1. 4H-silicon carbide in P6_3mc, Pd(C) defect, 4H polytype, C(h) site, q = +2, no phonon-carrier scattering, defect concentration 1×10²⁰ cm⁻³: r2SCAN + T-matrix and Boltzmann transport (remark: this method missed its lab check on dopants that give free carriers; the defect's scattering is probably a little low) mean phonon-defect scattering rate τ⁻¹ at a frequency of 2 THz 100 ns⁻¹, mean phonon-defect scattering rate τ⁻¹ at a frequency of 3 THz 44 ns⁻¹, mean phonon-defect scattering rate τ⁻¹ at a frequency of 4 THz 16 ns⁻¹, mean phonon-defect scattering rate τ⁻¹ at a frequency of 6 THz 29 ns⁻¹, mean phonon-defect scattering rate τ⁻¹ at a frequency of 8 THz 85 ns⁻¹, mean phonon-defect scattering rate τ⁻¹ at a frequency of 12 THz 120 ns⁻¹
2. carbon in Fd-3m, Pd(C) defect, defect charge +1, spin moment 1 μB, 1×10²⁰ defects per cm³, phonon-electron scattering not included: HSE06 (partly with r2SCAN force constants) + T-matrix and Boltzmann transport (remark: the same calculation in r2SCAN missed its lab check on dopants that give free carriers; leaves out scattering by the defect's spin or reorientation; rough, as its spin state depends on the k-points) mean phonon-defect scattering rate τ⁻¹ at a frequency of 4 THz 370 ns⁻¹, mean phonon-defect scattering rate τ⁻¹ at a frequency of 6 THz 420 ns⁻¹, mean phonon-defect scattering rate τ⁻¹ at a frequency of 8 THz 53 ns⁻¹, mean phonon-defect scattering rate τ⁻¹ at a frequency of 12 THz 100 ns⁻¹, mean phonon-defect scattering rate τ⁻¹ at a frequency of 16 THz 150 ns⁻¹, mean phonon-defect scattering rate τ⁻¹ at a frequency of 24 THz 120 ns⁻¹
3. zincblende boron nitride, Ni(B) defect, charge q = 0, 2S = 3, n_def = 1×10²⁰ cm⁻³: r2SCAN + T-matrix and Boltzmann transport (remark: this method missed its lab check; leaves out scattering by the defect's spin or reorientation) mean phonon-defect scattering rate τ⁻¹ at a frequency of 3 THz 0.56 ns⁻¹, mean phonon-defect scattering rate τ⁻¹ at a frequency of 4 THz 2.5 ns⁻¹, mean phonon-defect scattering rate τ⁻¹ at a frequency of 6 THz 65 ns⁻¹, mean phonon-defect scattering rate τ⁻¹ at a frequency of 8 THz 450 ns⁻¹, mean phonon-defect scattering rate τ⁻¹ at a frequency of 12 THz 70 ns⁻¹, mean phonon-defect scattering rate τ⁻¹ at a frequency of 16 THz 95 ns⁻¹
4. diamond cubic Si in Fd-3m, Se on Si's site, charge +2, no free-carrier scattering, 1e20 defects/cm³: HSE06 (partly with r2SCAN force constants) + T-matrix and Boltzmann transport (remark: the same calculation in r2SCAN missed its lab check on dopants that give free carriers; from a small supercell, whose images affect the defect strongly) mean phonon-defect scattering rate τ⁻¹ at a frequency of 1 THz 0.12 ns⁻¹, mean phonon-defect scattering rate τ⁻¹ at a frequency of 1.5 THz 0.71 ns⁻¹, mean phonon-defect scattering rate τ⁻¹ at a frequency of 2 THz 3.1 ns⁻¹, mean phonon-defect scattering rate τ⁻¹ at a frequency of 3 THz 66 ns⁻¹, mean phonon-defect scattering rate τ⁻¹ at a frequency of 4 THz 100 ns⁻¹, mean phonon-defect scattering rate τ⁻¹ at a frequency of 6 THz 69 ns⁻¹
5. baddeleyite-type hafnium oxide, Si(Hf) defect, neutral charge state, relaxed off-site Si, defect density 1e20 cm^-3: PBEsol (partly with r2SCAN force constants) + T-matrix and Boltzmann transport (remark: the same calculation in r2SCAN missed its lab check; the host's anharmonic force constants fit less well than usual; rough, as an atom is too loosely held to be harmonic) mean phonon-defect scattering rate τ⁻¹ at a frequency of 1.5 THz 53 ns⁻¹, mean phonon-defect scattering rate τ⁻¹ at a frequency of 2 THz 46 ns⁻¹, mean phonon-defect scattering rate τ⁻¹ at a frequency of 3 THz 87 ns⁻¹, mean phonon-defect scattering rate τ⁻¹ at a frequency of 4 THz 100 ns⁻¹, mean phonon-defect scattering rate τ⁻¹ at a frequency of 6 THz 110 ns⁻¹, mean phonon-defect scattering rate τ⁻¹ at a frequency of 8 THz 130 ns⁻¹
6. beta-Ga2O3 in C2/m, As on O's site, threefold (two tetrahedral Ga neighbors) O site, charge -1, As relaxed off the site, no free-carrier scattering, 1e20 defects/cm³: PBEsol (partly with r2SCAN force constants) + T-matrix and Boltzmann transport (remark: the same calculation in r2SCAN missed its lab check on dopants that give free carriers; the defect's scattering is probably a little low; the longest shear waves are probably too slow) mean phonon-defect scattering rate τ⁻¹ at a frequency of 1 THz 1.4 ns⁻¹
7. beta-silicon nitride, B(Si) defect, -1 charge state, 1 × 10²⁰ defects per cm³, excluding phonon scattering by free carriers: r2SCAN + T-matrix and Boltzmann transport (remark: this method missed its lab check on dopants that give free carriers; the defect's scattering is probably a little low; this method makes the pure crystal's conductivity far too high) mean phonon-defect scattering rate τ⁻¹ at a frequency of 2 THz 0.088 ns⁻¹, mean phonon-defect scattering rate τ⁻¹ at a frequency of 3 THz 0.70 ns⁻¹, mean phonon-defect scattering rate τ⁻¹ at a frequency of 4 THz 1.5 ns⁻¹, mean phonon-defect scattering rate τ⁻¹ at a frequency of 6 THz 6.3 ns⁻¹, mean phonon-defect scattering rate τ⁻¹ at a frequency of 8 THz 24 ns⁻¹, mean phonon-defect scattering rate τ⁻¹ at a frequency of 12 THz 49 ns⁻¹
8. α-Al2O3 in R-3c, Ir on Al's site, neutral, 1e20 defects/cm³: HSE06 (partly with r2SCAN force constants) + T-matrix and Boltzmann transport (remark: the same calculation in r2SCAN missed its lab check) mean phonon-defect scattering rate τ⁻¹ at a frequency of 2 THz 4.1 ns⁻¹, mean phonon-defect scattering rate τ⁻¹ at a frequency of 3 THz 34 ns⁻¹, mean phonon-defect scattering rate τ⁻¹ at a frequency of 4 THz 220 ns⁻¹, mean phonon-defect scattering rate τ⁻¹ at a frequency of 6 THz 200 ns⁻¹, mean phonon-defect scattering rate τ⁻¹ at a frequency of 8 THz 120 ns⁻¹, mean phonon-defect scattering rate τ⁻¹ at a frequency of 12 THz 110 ns⁻¹
9. zincblende gallium phosphide, H(i) defect, +1 charge state, 1 × 10²⁰ defects per cm³, excluding phonon scattering by free carriers: r2SCAN + T-matrix and Boltzmann transport (remark: this method missed its lab check on dopants that give free carriers; the defect's scattering is probably a little low; rough, as an atom is too loosely held to be harmonic) mean phonon-defect scattering rate τ⁻¹ at a frequency of 0.5 THz 0.049 ns⁻¹, mean phonon-defect scattering rate τ⁻¹ at a frequency of 1 THz 1.2 ns⁻¹, mean phonon-defect scattering rate τ⁻¹ at a frequency of 1.5 THz 15 ns⁻¹, mean phonon-defect scattering rate τ⁻¹ at a frequency of 2 THz 150 ns⁻¹, mean phonon-defect scattering rate τ⁻¹ at a frequency of 3 THz 47 ns⁻¹
10. zincite (zinc oxide), F(i) defect, -1 charge state, 1 × 10²⁰ defects per cm³, excluding phonon scattering by free carriers: r2SCAN + T-matrix and Boltzmann transport (remark: this method missed its lab check on dopants that give free carriers; the defect's scattering is probably a little low; the longest shear waves are probably too slow) mean phonon-defect scattering rate τ⁻¹ at a frequency of 0.5 THz 0.038 ns⁻¹, mean phonon-defect scattering rate τ⁻¹ at a frequency of 1 THz 0.54 ns⁻¹
11. ZnInGaO4 in R3m, Ge on Ga's site, ordered model, charge +1, no free-carrier scattering, 1e20 defects/cm³: r2SCAN + T-matrix and Boltzmann transport (remark: this method missed its lab check on dopants that give free carriers; the defect's scattering is probably a little low; the real, disordered material conducts heat much less well) mean phonon-defect scattering rate τ⁻¹ at a frequency of 0.5 THz 0.0020 ns⁻¹, mean phonon-defect scattering rate τ⁻¹ at a frequency of 1 THz 0.029 ns⁻¹, mean phonon-defect scattering rate τ⁻¹ at a frequency of 1.5 THz 0.14 ns⁻¹, mean phonon-defect scattering rate τ⁻¹ at a frequency of 2 THz 0.47 ns⁻¹, mean phonon-defect scattering rate τ⁻¹ at a frequency of 3 THz 13 ns⁻¹, mean phonon-defect scattering rate τ⁻¹ at a frequency of 4 THz 6.9 ns⁻¹
12. wurtzite gallium nitride in P6_3mc, Al(Ga) defect, neutral defects at 1e20 cm⁻³: HSE06 (partly with r2SCAN force constants) + T-matrix and Boltzmann transport (remark: the same calculation in r2SCAN missed its lab check) mean phonon-defect scattering rate τ⁻¹ at a frequency of 1 THz 0.017 ns⁻¹, mean phonon-defect scattering rate τ⁻¹ at a frequency of 1.5 THz 0.085 ns⁻¹, mean phonon-defect scattering rate τ⁻¹ at a frequency of 2 THz 0.27 ns⁻¹, mean phonon-defect scattering rate τ⁻¹ at a frequency of 3 THz 1.4 ns⁻¹, mean phonon-defect scattering rate τ⁻¹ at a frequency of 4 THz 4.9 ns⁻¹, mean phonon-defect scattering rate τ⁻¹ at a frequency of 6 THz 38 ns⁻¹
13. zincblende Ge0.5Si0.5, Al(i) defect, ordered model, q = +1, n_def = 1×10²⁰ cm⁻³, without phonon-carrier scattering: r2SCAN + T-matrix and Boltzmann transport (remark: this method missed its lab check on dopants that give free carriers; the real, disordered material conducts heat much less well) mean phonon-defect scattering rate τ⁻¹ at a frequency of 0.5 THz 0.0076 ns⁻¹, mean phonon-defect scattering rate τ⁻¹ at a frequency of 1 THz 0.13 ns⁻¹, mean phonon-defect scattering rate τ⁻¹ at a frequency of 1.5 THz 0.93 ns⁻¹, mean phonon-defect scattering rate τ⁻¹ at a frequency of 2 THz 6.7 ns⁻¹, mean phonon-defect scattering rate τ⁻¹ at a frequency of 3 THz 50 ns⁻¹, mean phonon-defect scattering rate τ⁻¹ at a frequency of 4 THz 45 ns⁻¹
14. cubic boron arsenide, Cr(B) defect, charge q = 0, 2S = 3, n_def = 1×10²⁰ cm⁻³: r2SCAN + T-matrix and Boltzmann transport (remark: this method missed its lab check; leaves out scattering by the defect's spin or reorientation; rough, as an atom is too loosely held to be harmonic) mean phonon-defect scattering rate τ⁻¹ at a frequency of 1.5 THz 48 ns⁻¹, mean phonon-defect scattering rate τ⁻¹ at a frequency of 2 THz 30 ns⁻¹, mean phonon-defect scattering rate τ⁻¹ at a frequency of 3 THz 60 ns⁻¹, mean phonon-defect scattering rate τ⁻¹ at a frequency of 4 THz 150 ns⁻¹, mean phonon-defect scattering rate τ⁻¹ at a frequency of 6 THz 88 ns⁻¹, mean phonon-defect scattering rate τ⁻¹ at a frequency of 8 THz 76 ns⁻¹